Calculated properties

Q: What does r2SCAN+rVV10 give for a Pb-on-In substitution in Al₄GaIn₂P₇ in Imm2 (1 in 4)?
A: The calculated gap between the highest occupied and lowest unoccupied levels is 0.000 eV.

Task: estimate the LDA result for a neutral Ti vacancy in SnTiS₂Se₂ in P-3m1 (54-atom cell).
Answer: calculated gap between the highest occupied and lowest unoccupied levels 0.000 eV

Task: estimate the r²SCAN result for Au substituting for Al in Mn2CoAl in F-43m (6.25% Au).
Answer: calculated gap between the highest occupied and lowest unoccupied levels 0.000 eV

Task: estimate the TASK result for an Ag-on-Ru substitution in B20 ruthenium monosilicide (1 in 16).
Answer: calculated gap between the highest occupied and lowest unoccupied levels 0.000 eV

Task: estimate the revPBE0 result for a neutral P-on-In antisite in Ga₃InP₃As in Amm2 (32-atom cell).
Answer: calculated gap between the highest occupied and lowest unoccupied levels 1.006 eV

Q: What does CAM-B3LYP give for Se substituting for Br (2-fold site) in RbLaTl2Br6 in R3 (16.7% Se)?
A: The calculated gap between the highest occupied and lowest unoccupied levels is 4.094 eV, the total spin magnetic moment of the cell is 1 μB and the maximum spin magnetic moment on a single atom is 0.764 μB.

Task: estimate the PBE0 result for a Bi-on-Sn substitution in SnFeAg₂S₄ in Fmm2 (1 in 4) (remark: doubtful).
Answer: calculated gap between the highest occupied and lowest unoccupied levels 0.000 eV

Q: What does SG4 give for a neutral Se-on-Cd antisite in CdPb₂Se₂Te in Immm (30-atom cell)?
A: The calculated gap between the highest occupied and lowest unoccupied levels is 0.000 eV.

Task: estimate the DD-RSH-CAM result for a Ta-on-Zr substitution in PbZr₂Ba₃O₉ in P-3m1 (1 in 6).
Answer: calculated gap between the highest occupied and lowest unoccupied levels 0.000 eV, total spin magnetic moment of the cell 1 μB and maximum spin magnetic moment on a single atom 0.079 μB

Task: estimate the r²SCAN result for a neutral As vacancy (site 5 of 6) in Al₇InAs₈ in Pmm2 (32-atom cell).
Answer: calculated gap between the highest occupied and lowest unoccupied levels 0.000 eV

Q: What does PBEsol+SOC give for CaRu2O6 in P-31m?
A: The calculated gap between the highest occupied and lowest unoccupied levels is 0.015 eV.

Task: estimate the LAK result for N substituting for O (4-fold site) in NaC2O2 in P21/c (12.5% N).
Answer: calculated gap between the highest occupied and lowest unoccupied levels 1.062 eV

Task: estimate the WC result for a Ca-on-Cu substitution in roquesite (copper indium sulfide) (1 in 8).
Answer: calculated gap between the highest occupied and lowest unoccupied levels 0.000 eV

Q: What does LC-ωPBE give for a N-on-O substitution (site 4 of 7) in Zn₃Mg₄O₇ in Imm2 (2.86% N)?
A: The calculated gap between the highest occupied and lowest unoccupied levels is 7.576 eV, the total spin magnetic moment of the cell is 1 μB and the maximum spin magnetic moment on a single atom is 0.607 μB.

Q: What does LDA give for an O-on-F substitution (site 4 of 5) in VZr₂NaF₁₁ in C2/m (1 in 22)?
A: The calculated gap between the highest occupied and lowest unoccupied levels is 0.000 eV.

Task: estimate the PBEsol result for a Zr-on-Sc substitution (site 1 of 4) in Sc₄Y₃N₇ in I4mm (12.5% Zr).
Answer: calculated gap between the highest occupied and lowest unoccupied levels 0.000 eV

Task: estimate the r2SCAN+rVV10 result for Co substituting for Si (site 3 of 4) in GeSi3 in P-4m2 (1 in 24).
Answer: calculated gap between the highest occupied and lowest unoccupied levels 0.000 eV

Task: estimate the PBE0 result for a neutral Zn vacancy in alpha-potassium tetrabromozincate (28-atom cell).
Answer: calculated gap between the highest occupied and lowest unoccupied levels 2.986 eV

Task: estimate the GFN1-xTB (tight binding) result for a neutral Sn-on-Si antisite (site 4 of 15) in SnSi15 in Cm (48-atom cell).
Answer: calculated gap between the highest occupied and lowest unoccupied levels 0.088 eV

Q: What does HSE06 give for Sn substituting for Al in AgAlSiS4 in I-4 (1 in 5)?
A: The calculated gap between the highest occupied and lowest unoccupied levels is 0.710 eV, the total spin magnetic moment of the cell is 1 μB and the maximum spin magnetic moment on a single atom is 0.206 μB.

Q: What does PBEsol give for Ge8SSe2Te5 in P1?
A: The calculated gap between the highest occupied and lowest unoccupied levels is 0.316 eV.

Task: estimate the HSE06 result for a neutral Si vacancy (site 2 of 11) in Ge₃Si₁₁ in Cm (28-atom cell).
Answer: calculated gap between the highest occupied and lowest unoccupied levels 0.000 eV

Q: What does HSEsol give for a Ge-on-Al substitution in AlVSc₂O₆ in R3 (1 in 4)?
A: The calculated gap between the highest occupied and lowest unoccupied levels is 1.617 eV, the total spin magnetic moment of the cell is 9 μB and the maximum spin magnetic moment on a single atom is 2.205 μB.

Q: What does HSE06 give for neutral Cu at an interstitial site in In₈P₇Sb in R3m (48-atom cell)?
A: The calculated gap between the highest occupied and lowest unoccupied levels is 0.000 eV.